Computed values

wurtzite GaN in P6_3mc, hexagonal, complex formed by interstitial F and a substitutional B impurity at the Ga site, charge 0, C1 but nearly Cs symmetry, local vibrational mode: the 7th highest of 7, in a phonon gap / DFT-r2SCAN (remark: its lab check passed, but had no case like this) / change in harmonic wavenumber when the defect's boron-11 atom is replaced by boron-10 1.2 1/cm / Δω_harm (¹⁴N → ¹⁵N at an N site 2.00 Å from the defect F) -4.1 1/cm
HfO2 in Pca21, interstitial O next to interstitial O, charge 0, at a 3-fold site of O, C1 symmetry, local vibrational mode: the highest of 2, mainly a stretch of O-O / DFT-r2SCAN (remark: its lab check passed, but had no case like this) / change in harmonic vibrational wavenumber when oxygen-18 replaces both oxygen-16 atoms of the defect -21.1 1/cm / harmonic ¹⁶O → ¹⁸O isotope shift for an O atom 1.46 Å from the defect O atom -29.8 1/cm
ZB GaAs, complex formed by a substitutional B impurity at the Ga site and As on the Ga site, charge 0, Cs symmetry, local vibrational mode: the 2nd highest of 3 / DFT-r2SCAN / change in harmonic wavenumber when the defect's boron-11 atom is replaced by boron-10 22.6 1/cm
zinc-blende GaP, complex formed by a substitutional Si impurity at the Ga site and a substitutional Si impurity at the Ga site, charge 0, Cs symmetry, local vibrational mode: the 6th highest of 6, in a phonon gap / DFT-r2SCAN (remark: its lab check passed, but had no case like this; the structure may be metastable in r2SCAN) / isotopic shift of the harmonic frequency on replacing both ²⁸Si atoms of the defect with ³⁰Si -1.4 1/cm
4H-SiC, complex formed by interstitial O and a substitutional B impurity at the Si site, 4H polytype, charge -1, Cs symmetry, local vibrational mode: the highest of 5, shared by the defect's O and B / DFT-r2SCAN / change in harmonic wavenumber when the defect's boron-11 atom is replaced by boron-10 10.6 1/cm / harmonic ¹⁶O → ¹⁸O isotope shift for the defect O atom -39.1 1/cm / isotopic shift Δω in the harmonic approximation (¹³C relative to ¹²C at a site 1.42 Å from the O of the defect) -10.8 1/cm
CuAu-type In0.5Ga0.5As, complex formed by interstitial H and a vacancy on the In sublattice, In and Ga in alternate (001) planes (the real alloy is mostly random), charge -2, Cs symmetry, local vibrational mode: the highest of 3, mainly a stretch of As-H / DFT-r2SCAN / harmonic frequency shift on replacing the defect's hydrogen with deuterium -620.5 1/cm / harmonic frequency ratio r = ω(H)/ω(D) for deuterium substitution of the defect's hydrogen 1.405
ordered Hf0.5Zr0.5O2 in Pc, monoclinic, complex formed by a substitutional N impurity at the O site and a substitutional La impurity at the Hf site, polar orthorhombic phase, Hf and Zr in alternate (001) planes, charge 0, at a 4-fold site of O, C1 symmetry, local vibrational mode: the only one, mainly a stretch of O-N / DFT-r2SCAN (remark: its lab check passed, but had no case like this; may lie within the host's longitudinal optical band) / change in harmonic vibrational frequency on ¹⁵N labelling of the ¹⁴N atom of the defect -12.9 1/cm / harmonic isotopic shift on replacing ¹⁶O with ¹⁸O at a site 1.52 Å from the defect's N -18.8 1/cm
rutile GeO2 in P42/mnm, Al on Ge's site next to N on O's site, charge +4, C1 symmetry, local vibrational mode: the 2nd highest of 4 found about its light atoms, an asymmetric O-N-O stretch / DFT-r2SCAN (remark: its lab check passed, but had no case like this; the defect has a further local mode, which wasn't calculated; further local modes may be missing) / change in harmonic vibrational frequency on ¹⁵N labelling of the ¹⁴N atom of the defect -25.1 1/cm / harmonic isotopic shift on replacing ¹⁶O with ¹⁸O at a site 1.27 Å from the defect's N -15.8 1/cm
ZB InP, complex formed by a substitutional Si impurity at the In site and a substitutional C impurity at the P site, charge 0, C3v symmetry, local vibrational mode: the 5th highest of 6 found about its light atoms, in a phonon gap / DFT-r2SCAN (remark: its lab check passed, but had no case like this; further local modes may be missing) / harmonic vibrational frequency shift on substituting ¹³C for the defect's ¹²C -0.6 1/cm / Δω_harm (²⁸Si→³⁰Si at defect Si) -2.2 1/cm
zinc-blende ZnS, complex formed by interstitial H and a vacancy on the Zn sublattice, charge -1, C3v symmetry, local vibrational mode: the 3rd highest of 3, mostly of atoms other than the defect's H, 2-fold degenerate, in a phonon gap / DFT-r2SCAN (remark: its lab check passed, but had no case like this) / harmonic frequency shift on replacing the defect's hydrogen with deuterium -6.7 1/cm / harmonic frequency ratio r = ω(H)/ω(D) for deuterium substitution of the defect's hydrogen 1.027
hafnon (HfSiO4), complex formed by interstitial H and a substitutional La impurity at the Hf site, charge 0, C1 symmetry, local vibrational mode: the 2nd highest of 4, a bend or wag of H across its bond to O / DFT-r2SCAN / harmonic isotopic shift on replacing ¹⁶O with ¹⁸O at a site 0.99 Å from the defect's H -3.3 1/cm
rhombohedral AlLaO3, complex formed by a vacancy on the La sublattice and a substitutional N impurity at the O site, charge +1, C1 symmetry, local vibrational mode: the 2nd highest of 2 found about its light atoms, an asymmetric O-N-O stretch / DFT-r2SCAN (remark: its lab check passed, but had no case like this) / change in harmonic vibrational frequency on ¹⁵N labelling of the ¹⁴N atom of the defect -13.6 1/cm
monoclinic ZrO2, complex formed by a substitutional N impurity at the O site and a substitutional Ga impurity at the Zr site, charge +4, at a 3-fold site of O, C1 symmetry, local vibrational mode: the highest of 3, mainly a stretch of O-N / DFT-r2SCAN (remark: its lab check passed, but had no case like this; the structure may be metastable in r2SCAN) / change in harmonic vibrational frequency on ¹⁵N labelling of the ¹⁴N atom of the defect -27.6 1/cm / harmonic isotopic shift on replacing ¹⁶O with ¹⁸O at a site 1.23 Å from the defect's N -34.2 1/cm
bixbyite In2O3, complex formed by a substitutional N impurity at the O site and a substitutional Mo impurity at the In site, charge +2, C1 symmetry, local vibrational mode: the 4th highest of 4 found about its light atoms, mostly of atoms other than the defect's N, in a phonon gap / DFT-r2SCAN (remark: its lab check passed, but had no case like this) / change in harmonic vibrational frequency on ¹⁵N labelling of the ¹⁴N atom of the defect -0.4 1/cm
cubic Sc2O3 in Ia-3, cubic, complex formed by interstitial H and a vacancy on the Sc sublattice, charge -2, C1 symmetry, local vibrational mode: the 2nd highest of 3, a bend or wag of H across its bond to O / DFT-r2SCAN / harmonic isotopic shift on replacing ¹⁶O with ¹⁸O at a site 0.98 Å from the defect's H -1.7 1/cm
C in Fd-3m, cubic, complex formed by a substitutional Sn impurity and a substitutional O impurity, charge -1, C1 symmetry, local vibrational mode: the only one, mainly a stretch of C-O / DFT-r2SCAN / harmonic ¹⁶O → ¹⁸O isotope shift for the defect O atom -33.2 1/cm / isotopic shift Δω in the harmonic approximation (¹³C relative to ¹²C at a site 1.29 Å from the O of the defect) -28.1 1/cm
A-La2O3, complex formed by a vacancy on the La sublattice and a substitutional N impurity at the O site, charge +2, at a 4-fold site of O, C1 symmetry, local vibrational mode: the highest of 3, mainly a stretch of O-N / DFT-r2SCAN (remark: its lab check passed, but had no case like this) / change in harmonic vibrational frequency on ¹⁵N labelling of the ¹⁴N atom of the defect -23.5 1/cm / harmonic isotopic shift on replacing ¹⁶O with ¹⁸O at a site 1.25 Å from the defect's N -28.4 1/cm